First-principles data

near-interface H-decorated C_Si defect in the polar-face SiO2/4H-SiC stack, 3.8 Å into the 4H-SiC from interface 2, the C face, (000-1), of 4H-SiC against SiO2; HISS (remark: one site in one model; its depth differs with its charge; the passivant doesn't stay bonded at the defect; not checked against measurements); E_bind of H (isolated-atom reference, positive = stable against loss of the atom), same charge +1 with and without the atom: 3.65 eV
N on O's site with added H near the interface of amorphous SiO2 on amorphous InGaZnO4, 3.0 Å into the amorphous InGaZnO4 from interface 1; r2SCAN (remark: one site in one model; includes a wider rearrangement of the stack; an unsure charge correction; the passivant doesn't stay bonded at the defect; not checked against measurements); E_bind of H (isolated-atom reference, positive = stable against loss of the atom), same charge +5 with and without the atom: 3.08 eV; H binding energy with E_F at the valence band edge of a-InGaZnO4 (free-atom reference, positive = bound): 4.78 eV; energy gain on capture of a free H atom (positive if bound), Fermi level at the centre of the a-InGaZnO4 gap: 4.03 eV
V_Ga + H near the interface of Al0.25Ga0.75N strained to the in-plane lattice of GaN(0001), 4.2 Å into the Al0.25Ga0.75N from interface 1, the Ga face, (0001), of GaN against Al0.25Ga0.75N; r2SCAN (remark: one site in one model; not checked against measurements); E_bind of H (isolated-atom reference, positive = stable against loss of the atom), same charge 0 with and without the atom: 4.72 eV; E_bind of H (isolated-atom reference, positive = stable against loss of the atom), same charge -1 with and without the atom: 4.83 eV; E_bind of H (isolated-atom reference, positive = stable against loss of the atom), same charge -2 with and without the atom: 4.93 eV; H binding energy E_b (free-atom reference, positive if bound, E_F at GaN midgap): 4.83 eV; energy gain on capture of a neutral H atom from vacuum (Fermi level at the GaN conduction-band minimum, positive if exothermic): 4.26 eV
•N≡Ga3 dangling bond with an added H, near the interface of Si3N4 on polar-face GaN, 1.0 Å into the GaN from interface 2, the N face, (000-1), of GaN against Si3N4; HISS (remark: one site in one model; a nearby site is lower; a lower state of another sort isn't counted; a lower structure may be missing; a form with H as a separate proton is probably lower; not checked against measurements); E_bind of H (isolated-atom reference, positive = stable against loss of the atom), same charge 0 with and without the atom: 4.38 eV